DFT results

Calculations on an In atom (bonded to 5 O; 2.92 Å from the defect) at interstitial H (charge -1; as H on metal; nearest metals Zn at 1.6 Å, Zn at 1.7 Å, In at 2.9 Å, In at 2.9 Å and Zn at 3.0 Å) in amorphous 1:1:4 indium-gallium-zinc oxide with r²SCAN (remark: not checked against measurements; a learned potential made the glass; usually not the lowest form at this charge; without the cell's charged background, about 0.2 eV higher per unit of positive charge; with the core hole its sign may differ) yield an initial-state indium 1s core-electron binding energy minus its mean value in the film without defects of 0.34 eV and an initial-state In 1s core-level binding energy shift relative to the same atom in the defect-free structure of 0.25 eV.

With r²SCAN, we obtain for an In atom (bonded to 6 O; 3.46 Å from the defect) at interstitial H (charge -1; as H on metal; nearest metals Zn at 1.6 Å, In at 2.6 Å, Zn at 2.7 Å, Ga at 3.1 Å and Zn at 3.1 Å) in amorphous 5:1:6 indium-gallium-zinc oxide (remark: not checked against measurements; a learned potential made the glass; usually not the lowest form at this charge; includes a lasting rearrangement of the glass; without the cell's charged background, about 0.2 eV higher per unit of positive charge; with the core hole its sign may differ) an initial-state indium 1s core-electron binding energy minus its mean value in the film without defects of -0.12 eV and an initial-state In 1s core-level binding energy shift relative to the same atom in the defect-free structure of -0.02 eV.

Calculations on an In atom (bonded to 6 O; 3.71 Å from the defect) at an O vacancy holding two H (charge 0; as two H on metals; the missing O was bonded to 2 In and 1 Ga; nearest metals In at 1.8 Å, In at 2.1 Å, Ga at 2.9 Å, In at 3.2 Å and In at 3.5 Å) in amorphous 10:1:1 indium-gallium-zinc oxide with r²SCAN (remark: not checked against measurements; a learned potential made the glass; with the core hole its sign may differ) yield an initial-state indium 1s core-electron binding energy minus its mean value in the film without defects of -0.19 eV and an initial-state In 1s core-level binding energy shift relative to the same atom in the defect-free structure of 0.27 eV.

With r²SCAN, we obtain for an In atom (bonded to 5 O and 1 H; to 6 O without the defect; 2.30 Å from the defect) at an O vacancy holding one H (charge +1; as H on metal; the missing O was bonded to 4 In; nearest metals In at 2.0 Å, In at 2.2 Å, In at 2.3 Å, In at 2.6 Å and In at 3.6 Å) in a-In-Ga-O (cation ratio In:Ga = 2:1) (remark: not checked against measurements; a learned potential made the glass; without the cell's charged background, about 0.2 eV higher per unit of positive charge; with the core hole its sign may differ) an initial-state indium 1s core-electron binding energy minus its mean value in the film without defects of 0.20 eV and an initial-state In 1s core-level binding energy shift relative to the same atom in the defect-free structure of 0.42 eV.